Q: What does RPBE//rev-vdW-DF2 give for the reaction SiBr3I* → SiBr3* + I* on Si-terminated tetragonal MoSi2(112) (remark: an adsorbate has partly split; the reactant is unbound in this method, so this means little)?
A: The forward barrier Ea,fwd, referenced to the adsorbed reactant is 0.53 eV.

Q: What does r2SCAN+rVV10//rev-vdW-DF2 give for the surface reaction CH₃CNHCH_ads → CH₃CNHC_ads + H_ads on single-crystal Rh(111) (remark: the same calculation in rev-vdW-DF2 missed its lab check; the slab's lower magnetic state isn't used)?
A: The forward barrier Ea,fwd, referenced to the adsorbed reactant is 0.74 eV.

Task: estimate the r2SCAN+rVV10//rev-vdW-DF2 result for the reaction Ru(CH3CH)Cp(CO)2* → RuCp(CO)2* + CH3CH* on Ru(0001) (remark: the same calculation in rev-vdW-DF2 missed its lab check; the barrier may be too low, as DFT didn't follow the whole path).
Answer: forward barrier Ea,fwd, referenced to the adsorbed reactant 0.04 eV

Q: What does rev-vdW-DF2 give for the reaction SiOCH(CH3)2* → CH3CH(CH3)O* + Si* on Si-terminated C49-TiSi2(021) (axes a < c < b) (remark: this method missed its lab check)?
A: The forward barrier Ea,fwd, referenced to the adsorbed reactant is 0.88 eV.

Task: estimate the rev-vdW-DF2 result for ring cleavage of surface-bound cyclo[CCCH₂CH₂CHCCH₂CH] to give the open-chain species CCH₂CH₂CHCCH₂CHC* on Ir(211) (remark: this method missed its lab check).
Answer: forward barrier Ea,fwd, referenced to the adsorbed reactant 0.92 eV

Task: estimate the optB88-vdW//rev-vdW-DF2 result for the reaction TiHN* → TiH* + N* on N/Ti-terminated TiN(100) (remark: the same calculation in rev-vdW-DF2 missed its lab check; the saddle has no imaginary mode on a rigid slab).
Answer: forward barrier Ea,fwd, referenced to the adsorbed reactant 3.27 eV

Task: estimate the RPBE//rev-vdW-DF2 result for the fragmentation of surface-bound SiI into adsorbed I and Si atoms on the Si-terminated (011) facet of IrSi (Miller indices for b < a < c) (remark: an adsorbate has partly split).
Answer: forward barrier Ea,fwd, referenced to the adsorbed reactant 0.05 eV

Task: estimate the rev-vdW-DF2 result for decomposition of adsorbed CHCO to adsorbed CH and adsorbed CO on the Mo(111) surface (remark: this method missed its lab check).
Answer: forward barrier Ea,fwd, referenced to the adsorbed reactant 0.53 eV